amorphous indium gallium zinc oxide with an atomic ratio of In:Ga:Zn = 2:1:3, Zn atom (bonded to 5 O at 1.99 to 2.49 Å), non-defective cell, melt-quench realization 1 by LAK on r²SCAN geometries (remark: such values missed their lab check; a learned potential made the glass) -> quadrupole coupling C_Q of ⁶⁷Zn -20.7 MHz
underdense amorphous InGaZnO$_{4}$ of density 5.24 g/cm³, In atom (neighbours O at 2.07, 2.10, 2.13, 2.16 and 2.32 Å; nearest metal Zn at 2.97 Å; 4.09 Å from the defect) at an O vacancy holding two H (charge +1; as one H on metal and a hydroxyl; the missing O was bonded to 1 In, 1 Ga and 1 Zn; nearest metals Ga at 1.7 Å, Zn at 2.0 Å, Zn at 2.9 Å, In at 3.0 Å and In at 3.6 Å) by HSE06 on r²SCAN geometries (remark: a learned potential made the glass) -> net s spin on the atom (in its PAW sphere) 0.009 electrons, net p spin on the atom (in its PAW sphere) 0.003 electrons, net d spin on the atom (in its PAW sphere) 0.000 electrons
α-quartz SiO$_{2}$, aluminum–aluminum defect pair (Al$_\text{Si}$–Al$_\text{Si}$), charge -1, spin 1/2, about C1 symmetry, nucleus: Si with 4 O at 1.58 to 1.62 Å, 3.92 Å from the atom with the most spin by r²SCAN on HSE06 geometries -> net spin on the atom (in its Voronoi cell) 0.001 electrons
Σ11 (113)[1-10] symmetric tilt grain boundary in diamond-cubic Si by DFT-HSE06 (remark: not checked against measurements) -> grain boundary energy 0.425 J/m²
reaction C5H6* → C5H5* + H* on the Mo(321) surface by harmonic transition-state theory on r²SCAN+rVV10//rev-vdW-DF2 (remark: the same calculation in rev-vdW-DF2 missed its lab check on barriers) -> log10 of the forward rate constant in s⁻¹ (200 °C) 10.1, log10 of the forward rate constant in s⁻¹ (300 °C) 10.7, log10 of the forward rate constant in s⁻¹ (400 °C) 11.1, log10 of the backward rate constant in s⁻¹ (300 °C, per site at unit coverages) -0.6, log10 of the reaction probability per collision from the gas (300 °C) 0.0
a free-standing (100) film of 2 cation layers cut from polar orthorhombic (Pca21) ZrO2, polar axis c, with 2 H2O taken up on each face per 26 Å² cell by PBEsol on r²SCAN+rVV10 geometries (remark: the same calculation in r2SCAN+rVV10 missed its lab check) -> surface energy (mean of both faces, relative to the crystal and free H2O at 0 K) -0.19 J/m2
gaseous CHF2CHCF3 by ωB97M-V//ωB97X-D3(BJ) (remark: not checked against measurements) -> adiabatic ionization energy (the cation is rearranged) 8.99 eV
Hf-substituted Ruddlesden-Popper Sr$_{2}$TiO$_{4}$ (1 Hf on Ti sites per 4 f.u.), stress-free P4/m crystal, undistorted RP cell directions, a no longer than b by DFT (LDA) (remark: the same calculation in r2SCAN+rVV10 missed its lab check) -> soft-mode frequency along a 111 cm-1, soft-mode frequency along b 111 cm-1, soft-mode frequency along c 216 cm-1, soft-mode share of the ionic permittivity along a 0.61, soft-mode share of the ionic permittivity along b 0.61, soft-mode share of the ionic permittivity along c 0.13